ordered SnS0.5Se0.5 (space group R-3m, No. 166), (11-20) facet, film thickness 6.3 Å | DFT (PBE) | surface energy γ 0.45 J/m2
1T-LiTiS2 (space group P-3m1), (10-10) surface, 14.7 Å film | DFT (PBEsol) | surface energy γ 0.72 J/m2
pyrite IrO2, (001) facet, film thickness 7.3 Å | DFT (PBE) (remark: doubtful: it includes the strain energy of another functional's geometry) | surface energy γ 1.86 J/m2
TaNbAl6 (space group C2/m), (010) surface, 9.6 Å film | optB88-vdW (remark: doubtful: it includes the strain energy of another functional's geometry) | surface energy γ 2.03 J/m2
cassiterite (SnO2), (100) facet, film thickness 9.7 Å | rigid-ion Morse (force field) | surface energy γ 2.20 J/m2
zinc blende AlP (space group F-43m, No. 216), (110) facet, film thickness 7.7 Å | SCAN (remark: doubtful: it includes the strain energy of another functional's geometry) | surface energy γ 1.06 J/m2
GaAlO3 (space group R-3, No. 148), (0001) facet, film thickness 8.9 Å | PBE+D4 (remark: doubtful: it includes the strain energy of another functional's geometry) | surface energy γ 1.37 J/m2
ordered Zr0.25Ti0.75N (space group C2/m, No. 12), (010) facet, film thickness 7.6 Å | DFT (PBE) (remark: doubtful: it includes the strain energy of another functional's geometry) | surface energy γ 2.74 J/m2